According to transition-state theory on optB88-vdW//r2SCAN+rVV10, the reaction Ru(tmm)(CO)3 → Ru(tmm)(CO)2* + CO (Ru(tmm)(CO)3 = tricarbonyl(trimethylenemethane)ruthenium) at a full inhibitor layer of trimethoxy(propyl)silane (bound by Si(nPr)(OMe)3 + H* → SiC5H13O2* + CH4O; 2.8 per nm²) on amorphous SiO₂ with 4.1×10¹⁴ OH/cm² (lateral cell area 1.45 nm², under 10 Pa of gas) (remark: not checked against measurements; a structure isn't fully relaxed; from a constrained structure, not a true saddle; one patch of a glass that a learned potential made; the slab has a lower form; with estimated vibrations) has a log k (base 10, k in s⁻¹) for the surface reaction from the adsorbed state at 250 °C of -50.1. At the transition-state theory on HSE06-D3(BJ)//r2SCAN+rVV10 level, the reaction [C6H6N]* + GaMe3 → Me* + [C6H6N]GaMe2 (GaMe3 = trimethylgallium) at a full inhibitor layer of aniline (bound by aniline + OH* → C6H6N* + H2O; 4.5 per nm²) on amorphous Al₂O₃ with 7.2×10¹⁴ OH/cm² (lateral cell area 1.11 nm², under 10 Pa of gas) (remark: not checked against measurements; from a constrained structure, not a true saddle; one patch of a glass that a learned potential made; the slab has a lower form; with estimated vibrations) shows a log k (base 10, k in s⁻¹) for the surface reaction from the adsorbed state at 250 °C of -16.9.